Simulation summary

[IrCl2(H2O)4]²⁺ in aqueous solution, S = 1/2 state in an octahedral environment by ωB97M-V/SMD//B3LYP-D4 with 12 explicit outer waters -> combined IAO charge of all outer-sphere H2O molecules 0.93 e
zinc-blende AlAs (F-43m), Se on As's site, charge +1, no free-carrier scattering, 1e20 defects/cm³ by PBEsol (partly with r2SCAN force constants) + T-matrix and Boltzmann transport (remark: the same calculation in r2SCAN missed its lab check on dopants that give free carriers; the change in the bonds probably reaches beyond the atoms calculated) -> LTC at room temperature with the defect modelled solely by its mass difference ΔM 70.2 W/(m·K)
polar Pca2₁ phase of Hf0.5Zr0.5O2 with 3.12 cat.% Ca and compensating vacancies on 1.56% of O sites, film orientation (111), biaxial strain +3%, alloy model: one Zr16Hf15CaO63 SQS, domain state: single, tensor axes: 1 = long axis, 3 = P direction from the fluorite reference by r²SCAN (remark: not checked against measurements) -> piezoelectric tensor element e33 -1.56 C/m2, piezoelectric tensor element e31 -3.68 C/m2, piezoelectric tensor element e32 -2.38 C/m2, piezoelectric tensor element e15 -0.54 C/m2, piezoelectric tensor element e24 0.76 C/m2
parallel-stacked bilayer MoS2 in AbA BcB registry, out-of-plane pressure of 8 GPa, stacking labeled bottom to top, anions in uppercase by optB86b-vdW (remark: not checked against measurements) -> ΔV (top vacuum − bottom vacuum) -142.0 mV, interlayer shear mode (SM) frequency for rigid layers 42.4 cm-1, rigid-layer breathing mode frequency 72.5 cm-1, energy splitting of the two highest occupied bands at K 164 meV, atom-averaged electrostatic potential of the upper layer minus that of the lower layer -137.8 mV
CN/IrAl(110) with mixed Al/Ir termination by rev-vdW-DF2 (remark: this method missed its lab check) -> formation energy w.r.t. CH4(g) + NH3(g) + H2(g) 2.17 eV
reaction CH3CH(CH)NC(CH3)N* + O* → CH3CH(C)NC(CH3)N* + OH* on the Co(0001) surface by RPBE//rev-vdW-DF2 (remark: not checked against measurements) -> energy of reaction with all species adsorbed separately -0.16 eV
amorphous gallium zinc oxide with an atomic Ga:Zn ratio of 5:1, O atom (neighbours Ga at 1.80 Å (which has 3 O), Ga at 1.85 Å (5 O), Zn at 2.07 Å (5 O); 3.24 Å from the defect) at an O vacancy holding one H (charge 0; as H on metal; the missing O was bonded to 3 Ga; nearest metals Ga at 1.5 Å, Ga at 1.8 Å, Ga at 2.1 Å, Ga at 3.2 Å and Ga at 3.7 Å) by HSE06 on r2SCAN geometries (remark: not checked against measurements; a learned potential made the glass; this form is never the stable one in HSE06) -> isotropic hyperfine interaction constant of the ¹⁷O nucleus -25.6 MHz, smallest-magnitude ¹⁷O A-tensor principal component -14.7 MHz, intermediate-magnitude ¹⁷O A-tensor principal component -15.4 MHz, ¹⁷O hyperfine tensor eigenvalue of greatest magnitude -46.6 MHz
cubic Nb (Im-3m), Cu_{Nb} by optB86b-vdW on r2SCAN geometries (remark: not checked against measurements) -> dissolution energy of Cu, referenced to bulk Cu 0.38 eV
BaCu2Ga (R-3m), r2SCAN structure by GGA-PBEsol -> (ρ₀λ)_a, constant mean free path 10.8 ×10⁻¹⁶ Ω m², resistivity–mean free path product for transport along c, constant-λ approximation 38.5 ×10⁻¹⁶ Ω m², ρλ product (constant mean free path, from the direction-averaged conductivity) 14.2 ×10⁻¹⁶ Ω m²
CH3CHOH(ads) on F-precovered Ir(111) with an F areal density of 11.6 × 10^14 cm⁻², 1.03 nm² surface supercell by rev-vdW-DF2 -> closest C(ads)–Ir(surf) contact 2.13 Å, closest O(ads)–Ir(surf) contact 2.14 Å, max. C-H bond length (adsorbate) 1.14 Å, C–C bond distance in the adsorbate 1.50 Å, C-O bond length of the adsorbed species 1.47 Å, O-H bond length of the adsorbed species 1.01 Å
low-density a-InGaZnO4 model with ρ = 5.24 g·cm⁻³, O atom (neighbours Ga at 1.75 Å (which has 4 O), Zn at 1.90 Å (4 O), In at 2.16 Å (4 O); 3.3 Å from the defect) at an O vacancy holding one H (charge -1; as H on metal; the missing O was bonded to 2 In and 2 Zn; nearest metals In at 1.7 Å, Zn at 1.8 Å, In at 2.1 Å, Zn at 2.3 Å and Ga at 3.4 Å) by HSE06 ΔSCF on r2SCAN geometries (remark: not checked against measurements; a learned potential made the glass; it may ionize in a larger cell; metals trap two of the electrons, and in HSE06 such forms are almost never as stable as charge +1; without the cell's charged background, about 0.2 eV higher per unit of positive charge) -> O 1s core-level binding energy shift relative to the O average in the defect-free film -0.51 eV
CoSi2 (Fm-3m), randomly placed P atoms on Si sites, 2.9 per 100 lattice sites, or 4% of the Si sites, atoms at rest, averaged over directions by PBEsol + Kubo-Greenwood (remark: not checked against measurements; the extrapolation to zero broadening is over 20% unsure; may be somewhat high, as the method gives the perfect crystal a resistivity too) -> residual resistivity ρ_0 2.5 uOhm cm, ratio of residual resistivity ρ_0 to defect content 0.86 μΩ cm per % of sites
amorphous Si3N4 with 4.3 NH2 and 4.3 NH per nm², reaction [CHO2]* + Hf(NMe2)4 → NMe2* + [CHO2]Hf(NMe2)3 (Hf(NMe2)4 = tetrakis(dimethylamido)hafnium) at a full inhibitor layer of HCOOH (bound by HCOOH + NH2* → CHO2* + NH3; 4.3 per nm²), less one molecule per cell,, 1.16 nm² cell by HSE06-D3(BJ)//r2SCAN+rVV10 (remark: not checked against measurements; an unconfirmed saddle; its edge-sharing tetrahedra may be unusually reactive; one patch of a glass that a learned potential made; the slab has a lower form) -> transition-state energy referenced to the reactants at infinite separation -0.02 eV, activation barrier relative to the adsorbed state 1.10 eV
unpassivated β-Ga2O3(010), reaction SiMe3(NMe2) → SiMe3* + NMe2* (dissociative adsorption), surface cell area 1.37 nm² by rev-vdW-DF2//r2SCAN+rVV10 (remark: r2SCAN+rVV10 missed its lab check on barriers) -> E_a from the adsorbed state 0.76 eV, apparent barrier referenced to separated reactants -1.00 eV, reverse activation energy 2.01 eV
germanium-doped wurtzite ZnO (4.17% of the cation sites) with 4.17% compensating cation vacancies, zero pressure, one Zn44Ge2O48 SQS by GGA-PBEsol (remark: not checked against measurements) -> unit-cell dimension a 3.230 Å, unit-cell parameter c 5.206 Å
4H-SiC(0001), with one OH on each top Si atom, ordered monolayer of the silanetriol C18H40O3Si (O-H* + R-Si(OH)3 → O-Si(OH)2R* + H2O, R = octadecyl), molecular coverage 4.88 nm⁻², 2 per periodic cell by BEEF-vdW on rev-vdW-DF2 geometries (remark: this kind of calculation missed its lab check; on the hexagonally stacked one of this polytype's two terraces; such changes were mostly too negative; the silanes aren't cross-linked) -> work function shift ΔΦ on coating (vacuum-level step, excluding band bending) 0.86 eV